formula & space group & system & theory & remark & result \\
\hline
SiH$_3$F adsorbed on NiSi(111) exposing both Ni and Si atoms & - & - & rev-vdW-DF2 & this method missed its lab check & chemisorption or physisorption energy (negative if bound) -0.31 eV; E$_{form}$ (ref. HF(g), SiH$_4$(g), H$_2$(g)) -1.41 eV \\
dissociation of TiH$_2$Cl$_2$ into TiHCl$_2$ and H in the gas phase & - & - & r2SCAN-D4//ωB97X-D3(BJ) & not checked against measurements & ΔE$_{diss}$(0 K) 2.36 eV \\
Si2ON2 & Cmc21 & Rh on Si's site & r2SCAN meta-GGA & the spin is unsure & number of unpaired electrons (q = +1) 0.0; number of unpaired electrons (q = 0) 1; number of unpaired electrons (q = -3) 2; number of unpaired electrons (q = -4) 1; Rh site-projected magnetic moment inside the PAW augmentation sphere, defect charge 0 0.58 μ_B; Rh site-projected magnetic moment inside the PAW augmentation sphere, defect charge -3 1.26 μ_B \\
clean (110) facet of Mo & - & reaction MoCl5 → MoCl4* + Cl* at a full inhibitor layer of 1-hexyne (bound by BuCCH → C6H9* + ½ H2; 5.9 per nm²), lateral cell area 1.54 nm², under 10 Pa of gas & transition-state theory on r2SCAN+rVV10 & not checked against measurements; a structure isn't fully relaxed; from a constrained structure, not a true saddle; the adsorbed precursor is ionized, so this holds only at about one per cell; the final products' energy is unknown; the top may be a constrained point on the way into the layer; with estimated vibrations & common logarithm of the net per-site reaction rate in s⁻¹ at 250 °C, competition from other reactions ignored -21.7; common logarithm of the net per-site reaction rate in s⁻¹ at 400 °C, competition from other reactions ignored -17.1; common logarithm of the net per-site reaction rate in s⁻¹ at 550 °C, competition from other reactions ignored -14.2 \\
reaction GeCl(NH$_2$)$_3$⁺(g) → GeCl(NH$_2$)$_2$⁺(g) + NH$_2$(g) & - & - & ωB97M-V//ωB97X-D3(BJ) & not checked against measurements & 0 K dissociation energy 1.47 eV \\
a-In–Ga–Zn–O with cation ratio In:Ga:Zn = 4:1:1 & - & hydroxyl's O at interstitial H (charge +1) & r2SCAN with half a core hole & such values missed their lab check; a learned potential made the glass; some sites aren't minima in HSE06; some sites include a lasting rearrangement of the glass & mean O K-edge absorption onset over the 5 sites bonded to 3 In (cross-section threshold 0.25 Mb, 1 eV broadening, calibrated to the measured ZnO peak) 533.25 eV; O K-edge XAS centroid (528–548 eV, 1 eV broadening, calibrated to the measured ZnO peak, averaged over 16 sites) 539.97 eV; O K-edge absorption centroid (528–548 eV, 1 eV broadening, calibrated to the measured ZnO peak, minimum over 16 sites) 539.53 eV; highest O K-edge XAS centroid among 16 sites (528–548 eV window, 1 eV broadening, aligned to the experimental peak of ZnO) 540.50 eV; 1σ scatter in the centre of gravity of the oxygen K-edge absorption among 16 sites 0.26 eV; spectral center of mass of the oxygen K-edge XAS within 528–548 eV, after 1 eV broadening and alignment to the measured ZnO peak, mean over the 3 oxygen sites 2-fold coordinated by indium 539.87 eV \\
InGaZnO$_4$ (IGZO) & P2/m & V$_{\mathrm{Zn}}$–V$_{\mathrm{Zn}}$ center, ordered cation distribution, stable (not metastable) configuration for each charge state & r2SCAN meta-GGA & the pair may not be bound; the supercell may bias an open shell's anisotropy; not checked against measurements & sensitivity of the defect formation energy to biaxial tensile strain in the (001) plane, charge state -3, electron chemical potential at the VBM -195 meV/%; strain derivative of the defect formation energy under uniaxial tension along [100], charge state -3, Fermi level at the VBM -42 meV/% \\
B2 ReTi & - & r2SCAN lattice parameters and atomic positions & HSE06 + Boltzmann transport with a constant mean free path & not checked against measurements & orbital contribution to the transverse MR ratio (3-axis avg., B·λ = 100 T·nm) 0.29 %; orbital contribution to the transverse MR ratio (3-axis avg., B·λ = 1000 T·nm) 11 %; three-axis-averaged longitudinal orbital magnetoresistance at Bλ = 100 T·nm 0.073 %; three-axis-averaged longitudinal orbital magnetoresistance at Bλ = 1000 T·nm 1.8 % \\
reactant-complex minimum on the gas-phase potential energy surface for the oxidative addition Co(CO)$_3$ + SiH$_2$Cl$_2$ → CoH(SiHCl$_2$)(CO)$_3$ & - & 2S+1 = 2 & ωB97X-D3(BJ) & - & d(Si–H) for the bond broken by the reaction 1.47 Å; Mayer bond index of the Si-H bond that the reaction cleaves 0.94; d(Co–Si) for the bond formed by the reaction 2.28 Å; bond order (Mayer) of the Co–Si bond formed on going from reactants to products 0.74; d(Co–H) for the bond formed by the reaction 3.16 Å; bond order (Mayer) of the Co–H bond formed on going from reactants to products 0.00 \\
non-crystalline Al$_2$O$_3$ with 7.2 surface OH groups per square nanometer & - & reaction O-H* + Mo(NtBu)2(NMe2)2 → O-Mo(NtBu)(NHtBu)(NMe2)2* (Mo(NtBu)2(NMe2)2 = bis(tert-butylimido)bis(dimethylamido)molybdenum), lateral cell area: 2.22 nm² & HSE06-D3(BJ)//r2SCAN+rVV10 & r2SCAN+rVV10 missed its lab check on barriers; a lower path may exist; a proton moves first, over the path's highest saddle; includes a surface proton's move; one patch of a glass that a learned potential made; the slab has a lower form & E$_{TS}$ − E$_{IS}$, with the adsorbed state as initial state (IS) 0.06 eV \\
hydroxylated α-quartz SiO$_2$(0001) (9.7 geminal silanols/nm²) & - & etch step (*O)2SiF2 + HBr(g) → (*O)SiBrF2 + *OH (HBr breaking the Si-O back bond), periodic slab with a lateral area of 1.44 nm² & r2SCAN+rVV10 & charges from the smooth valence density & total Bader charge Q of the gas-derived atoms in the TS structure 0.02 e; Bader charge summed over all atoms from the incoming gas in the adsorbed-product configuration 0.01 e \\
Hf(NMe2)4 adsorbed on fluorinated bixbyite In2O3(111), with 3.4 bridging F per nm² & - & undissociated, 0.56 molecules/nm² & ωB97M-V//r2SCAN+rVV10 & not checked against measurements; a bond of the surface opens & E$_{slab}$+ads − E$_{slab}$ − E$_{ads}$,free -3.35 eV \\